CaFeF₄ (space group No. 140) | r2SCAN+U | energy of formation -3.35 eV per atom
VO (space group Cmc21) | r2SCAN+U+rVV10 | energy of formation -2.10 eV per atom [experiment: VO (Fm-3m): formation enthalpy -430.95 kJ/mol (298 K)]
NaRuP₃ (space group No. 198) | r2SCAN+rVV10 | energy of formation -0.43 eV per atom
Li₂Hg₃S₄ (space group No. 2) | r2SCAN+rVV10 | energy of formation -0.64 eV per atom
LiCoGa₂ (space group No. 225) | r²SCAN | energy of formation -0.22 eV per atom
KMnGa₂As (space group No. 129) | PBE | energy of formation -0.22 eV per atom
Ta₄Fe₅Si₃ (space group No. 38) | PBE | energy of formation -0.53 eV per atom
Hf₂NiPt (space group No. 38) | r²SCAN | energy of formation -0.84 eV per atom
AgCO2 (space group P21/c) | r2SCAN+rVV10 | energy of formation -0.86 eV per atom [experiment: formation enthalpy -669 kJ/mol for Ag2C2O4]
CaAu₂ (space group No. 70), ISPIN = 1 | r²SCAN | energy of formation -0.66 eV per atom
gallium(III) sulfide (space group No. 36) | r²SCAN | energy of formation -0.74 eV per atom [experiment: Ga2S3 (Cc): formation enthalpy -516.3 kJ/mol (298 K)]
aluminum oxyhydroxide (space group No. 160), ISPIN = 1 | PBE | energy of formation -2.27 eV per atom [experiment: AlO(OH) (boehmite, Cmcm): formation enthalpy -996.4 kJ/mol (298.15 K)]
Sr₂FeRhO₆ (space group No. 139) | r2SCAN+U | energy of formation -2.10 eV per atom
TlYSn₂S₄ (space group No. 160) | r²SCAN | energy of formation -1.05 eV per atom
Cs₂TlCrF₆ (space group No. 225) | r²SCAN | energy of formation -2.92 eV per atom
SrCu₂GeSe₄ (space group No. 40) | r²SCAN | energy of formation -0.81 eV per atom